{"compound": "Ge2La2Mn2N", "space_group": "C2/m", "method": "DFT-r2SCAN", "elastic constant (C44) [GPa]": 66.1, "elastic constant (C55) [GPa]": 44.9, "elastic constant (C66) [GPa]": 52.6, "elastic constant (C15) [GPa]": -4.7, "elastic constant (C25) [GPa]": -1.0, "elastic constant (C35) [GPa]": -18.9}
{"compound": "BaInPt2Zn", "space_group": "I-4m2", "method": "DFT-r2SCAN", "elastic constant (C11) [GPa]": 106, "elastic constant (C12) [GPa]": 60.6, "elastic constant (C13) [GPa]": 79.5, "elastic constant (C33) [GPa]": 129, "elastic constant (C44) [GPa]": 27.7, "elastic constant (C66) [GPa]": 15.6}